Simulation summary

pyrite-type CdSe$_{2}$ (temperature: 600, carriers: electrons, doping: 19) was studied in strained cells' stresses (r²SCAN+rVV10), where its longitudinal modulus, as AMSET was given it equals 91 GPa.
Within HSE06 with independent particles, at long wavelengths, tetragonal ordered Mg$_{0.25}$Zn$_{0.75}$Se (#121) (wavelength: 589) is found to have a long-wave refractive index by independent particles on HSE06's bands of 2.31 and a long-wave birefringence by independent particles on HSE06's bands of 0.000.
rhombohedral InSiS$_{3}$ (#148) was studied in hybrid DFT (HSE06), where its calculated least direct gap equals 2.84 eV.
Within DFT (r2SCAN), orthorhombic MgZr$_{8}$ (#63) is found to have a bulk modulus of 88 GPa.
Within AMSET without the carriers' screening of phonons (r²SCAN's bands fitted to HSE06's, with spin-orbit coupling), monoclinic NaGaW$_{2}$O$_{8}$ (#15) (temperature: 900, bands: hse06, carriers: electrons, doping: 19) is found to have a Seebeck coefficient with 10¹⁹ electrons per cm³ at 900 K by AMSET of -559 μV/K, a peak power factor with electrons at 900 K by AMSET of 1.6 μW/(cm K²), a peak power factor with electrons at 900 K by AMSET along the best axis of 2.9 μW/(cm K²), a ratio of the best axis's peak power factor with electrons at 900 K by AMSET to the worst axis's at that doping of 4.2 and a peak figure of merit with electrons at 900 K for an assumed lattice of 0.14.
Within r²SCAN+rVV10, zinc-blende aluminum phosphide is found to have an energy of formation of -0.7 eV per atom. Experiment gives AlP (F-43m) a formation enthalpy of -0.8519 eV/atom (zincblende, 298.15 K).
rhombohedral Na$_{2}$N$_{2}$F (#166) was studied in DFT (r2SCAN), where its calculated band gap equals 0.0 eV.
Within strained cells' levels (r²SCAN, without spin-orbit coupling), Bi2OS2 (P4/nmm) is found to have a holes' deformation potential of 3.2 eV.